- tetragonal Hf2Hg (space group I4/mmm, #139): r²SCAN+rVV10 heat of formation -0.2 eV per atom
- rhombohedral Ta24Al16SiN8 (space group R3, #146), nonmagnetic calculation: r2SCAN heat of formation -0.6 eV per atom
- Hf3Te2 (space group I4/mmm): r²SCAN+rVV10 heat of formation -0.7 eV per atom
- cubic Ga27As26N (space group F-43m, #216): HSE06 heat of formation -0.4 eV per atom
- monoclinic Li4Ni2Fe5O12 (space group P2_1, #4): r²SCANh heat of formation -1.8 eV per atom
- hexagonal Sc2Fe3Ru (space group P6_3/mmc, #194): r2SCAN heat of formation -0.3 eV per atom
- alpha-zirconium monosilicide (space group Pnma, #62): r2SCAN heat of formation -1.0 eV per atom [experimental value: formation enthalpy -37 kcal/mol (FeB type, 298 K)]
- hexagonal silicon arsenide (space group P6_3/mmc, #194): r2SCAN heat of formation -0.1 eV per atom